Computed values

- Mg2Rh4Si3 [Cmce]: DFT-r2SCAN minimum Rh–Si interatomic distance 2.32 angstrom, minimum Mg–Rh interatomic distance 2.77 angstrom